Computed values

Calculations on BiI₆Sb [R3, No. 146] with PBE+D3(BJ) yield a direction-averaged optical dielectric constant of 7.177, a directionally averaged long-wavelength refractive index of 2.679 and a birefringence (ne − no) of -0.294. Calculations on InO₃Sc [R3c, No. 161] with DFT (PBE) yield a direction-averaged optical dielectric constant of 4.806, a directionally averaged long-wavelength refractive index of 2.192 and a birefringence (ne − no) of -0.069. With DFT (PBEsol), we obtain for ordered Na₀.₇₅Li₀.₂₅Cl [Pm3̄m, No. 221] a direction-averaged optical dielectric constant of 2.658, a directionally averaged long-wavelength refractive index of 1.630 and a birefringence (ne − no) of 0.000. Calculations on zincblende AlP [F4̄3m, No. 216] with DFT-LDA yield a direction-averaged optical dielectric constant of 8.368, a directionally averaged long-wavelength refractive index of 2.893 and a birefringence (ne − no) of 0.000. Experimentally, it has an electronic permittivity of 7.6 (zincblende, 300 K) and a refractive index of 3.03 (near the band gap wavelength). With DFT (PBEsol), we obtain for ordered Li₂CdSn₀.₅Ge₀.₅S₄ [Pm, No. 6] a direction-averaged optical dielectric constant of 5.120 and a directionally averaged long-wavelength refractive index of 2.263. With DFT (PBE), we obtain for ScAlN2 [Cm] a direction-averaged optical dielectric constant of 5.851 and a directionally averaged long-wavelength refractive index of 2.419. Calculations on LiCa4B3N6 [Im-3m] with DFT (PBEsol) yield a direction-averaged optical dielectric constant of 4.532, a directionally averaged long-wavelength refractive index of 2.129 and a birefringence (ne − no) of 0.000. With DFT (PBEsol), we obtain for MgMoO₆Pb₂ [I4/m, No. 87] a direction-averaged optical dielectric constant of 7.372 and a directionally averaged long-wavelength refractive index of 2.715. With DFT (PBEsol), we obtain for ZnCd3Te4 [P-43m] (remark: doubtful) a direction-averaged optical dielectric constant of 9.555 and a directionally averaged long-wavelength refractive index of 3.091. Calculations on Li2Zn2AsP [P-4m2] with DFT (PBE) (remark: doubtful) yield a direction-averaged optical dielectric constant of 11.33 and a directionally averaged long-wavelength refractive index of 3.365. With DFT-LDA, we obtain for MgO₆P₂ [C2/m, No. 12] a direction-averaged optical dielectric constant of 2.860 and a directionally averaged long-wavelength refractive index of 1.691. When MgO6P2 (amorphous) is measured, the refractive index is 1.4974 (at 546.06 nm, melt-quenched glass). Calculations on Ba4ICl7 [Pm] with r2SCAN meta-GGA yield a direction-averaged optical dielectric constant of 3.209 and a directionally averaged long-wavelength refractive index of 1.791. With DFT (PBE), we obtain for Al₂O₆ScY [R32, No. 155] a direction-averaged optical dielectric constant of 4.445, a directionally averaged long-wavelength refractive index of 2.108 and a birefringence (ne − no) of -0.060. With DFT (PBE), we obtain for CsF₆SnTl [P3m1, No. 156] a direction-averaged optical dielectric constant of 2.302, a directionally averaged long-wavelength refractive index of 1.517 and a birefringence (ne − no) of -0.066. Calculations on rock-salt SrTe [Fm-3m] with DFT (PBEsol) yield a direction-averaged optical dielectric constant of 6.235, a directionally averaged long-wavelength refractive index of 2.497 and a birefringence (ne − no) of 0.000. In the lab, SrTe (Fm-3m) shows a refractive index of 2.408 (at 589 nm). With DFT (PBEsol), we obtain for AgGaSSe [I2₁2₁2₁, No. 24] (remark: doubtful) a direction-averaged optical dielectric constant of 8.738 and a directionally averaged long-wavelength refractive index of 2.956.